SnTi on amorphous Al2O3 by r2SCAN (remark: a learned potential made the glass; this method failed a lab check: effective work function on HfO₂) → effective work function 4.101 eV
TcSi on an Al2O3 substrate by r2SCAN (remark: a learned potential made the glass; this method failed a lab check: effective work function on HfO₂) → effective work function 4.309 eV
largely disordered Cd3Al on an Al2O3 substrate, with 4.5 O/nm² at the interface by r2SCAN (remark: a learned potential made the glass; this method failed its lab check) → effective work function 4.396 eV
AlFe on a HfO2 substrate by r2SCAN (remark: a learned potential made the glass; this method failed a lab check: effective work function on HfO₂) → effective work function 3.508 eV